RbLi2BiCl6 [R-3], (11-20) surface, 9.9 Å film by vdW-DF-cx -> valence band maximum below the vacuum level 6.70 eV
B2S2O9 [No. 5], two-dimensional structure, 3-layer stack by DFT-LDA -> valence band maximum below the vacuum level 9.28 eV
NbReS4 [No. 2], two-dimensional structure, 2-layer stack by MVS -> valence band maximum below the vacuum level 6.14 eV
AuCoS2 (11-20) surface [No. 194], t_film = 5.0 Å by HSE06 hybrid DFT -> valence band maximum below the vacuum level 5.98 eV
AgHgSI [P212121], (010) surface, 11.3 Å film by HSE06 hybrid DFT -> valence band maximum below the vacuum level 6.53 eV
layered LiRhO2 (11-20) surface, t_film = 9.1 Å by r2SCAN meta-GGA -> valence band maximum below the vacuum level 4.39 eV
Rb4KH5 [R-3m], (11-20) surface, 4.1 Å film by GGA-PBEsol -> valence band maximum below the vacuum level 3.30 eV
Ag2PdO2 (110) surface [No. 12], t_film = 11.3 Å by HSE06 hybrid DFT -> valence band maximum below the vacuum level 6.07 eV
lutetium scandate (001) surface [No. 62], t_film = 10.6 Å by HSE06 hybrid DFT -> valence band maximum below the vacuum level 6.65 eV
InGaBP3 (010) surface [No. 8], t_film = 5.5 Å by r2SCAN meta-GGA -> valence band maximum below the vacuum level 5.43 eV
LaY2ScO6 [Cm], (010) surface, 7.4 Å film by GGA-PBEsol -> valence band maximum below the vacuum level 4.48 eV
CaSn2O3 [No. 62], two-dimensional structure, 1-layer by DFT-LDA -> valence band maximum below the vacuum level 5.14 eV
magnesium metagermanate [No. 11], two-dimensional structure, 1-layer by HSE06+D3 -> valence band maximum below the vacuum level 9.16 eV
C3NH5Br [No. 2], two-dimensional structure, 1-layer by rVV10 -> valence band maximum below the vacuum level 6.84 eV
LaPTe, (010) film, about 8 Å thick (on the ordered crystal's own axes), with S for the outermost Te by HISS+SOC -> valence band maximum below the vacuum level 4.20 eV
RbNbS3 (010) surface [No. 36], t_film = 6.1 Å by HSEsol -> valence band maximum below the vacuum level 5.21 eV
Ge3As2P [No. 12], two-dimensional structure, 1-layer by r²SCAN+rVV10 -> valence band maximum below the vacuum level 5.68 eV
Mg2VBr6 [No. 12], two-dimensional structure, 1-layer by TASK -> valence band maximum below the vacuum level 5.41 eV
BaAu2P4 [Fddd], (100) surface, 4.9 Å film by HSE06 hybrid DFT -> valence band maximum below the vacuum level 3.80 eV
Cs3RbK2Sb2 (11-20) surface [No. 156], t_film = 6.1 Å by HSE06 hybrid DFT -> valence band maximum below the vacuum level 2.00 eV
Cu2ZrS3, neutral S vacancy (V_S) (next to 2 Cu and 2 Zr) in a sheet, 36-atom simulation cell by mTASK (remark: doubtful) -> valence band maximum below the vacuum level 5.17 eV
Fr4RbBr5 (010) surface [No. 71], t_film = 10.9 Å by sX-LDA -> valence band maximum below the vacuum level 6.35 eV
yttrium(III) selenide (010) surface [No. 15], t_film = 6.0 Å by r2SCAN meta-GGA -> valence band maximum below the vacuum level 5.46 eV
potassium tribromide (010) surface [No. 2], t_film = 12.3 Å by DFT-LDA -> valence band maximum below the vacuum level 6.06 eV
Cu2HgGeSSe3 [Cm], (010) surface, 12.1 Å film by HSE12s -> valence band maximum below the vacuum level 6.18 eV
BaCrO4 [Cmcm], (001) surface, 7.9 Å film by r2SCAN meta-GGA -> valence band maximum below the vacuum level 7.16 eV
NaLuSe2 [R-3m], (11-20) surface, 6.0 Å film by HSE06 hybrid DFT -> valence band maximum below the vacuum level 5.01 eV
silver selenide (010) surface [No. 62], t_film = 7.2 Å by r2SCAN meta-GGA -> valence band maximum below the vacuum level 5.03 eV
Ca2MgSbBi [Cmc21], (010) surface, 8.7 Å film by GGA-PBEsol -> valence band maximum below the vacuum level 3.30 eV
NaBaHgBi (110) surface [No. 216], t_film = 11.3 Å by HISS+SOC -> valence band maximum below the vacuum level 3.20 eV
W2S3Te [No. 10], two-dimensional structure, 3-layer stack by HISS (remark: doubtful) -> valence band maximum below the vacuum level 4.84 eV
Ga4TeSeS2, two-dimensional structure by r2SCAN meta-GGA (remark: doubtful) -> valence band maximum below the vacuum level 5.81 eV